Calculated properties

Calculations on Al₂GaOs (P4₂/mnm, #136) with r2SCAN yield a shear modulus of 82 GPa and an E-modulus of 204 GPa.

Calculations on ordered K₀.₅Na₀.₅MgHF₂ (Cmmm, #65) with r2SCAN+rVV10 yield a shear modulus of 43 GPa and an E-modulus of 103 GPa.

Calculations on Bi₂S₂Se (R3m, #160) with r2SCAN yield a shear modulus of 15 GPa and an E-modulus of 37 GPa.

With r2SCAN+rVV10, we obtain for GeSi₁₃Ta₃W₄ (C2, #5) a shear modulus of 178 GPa and an E-modulus of 420 GPa.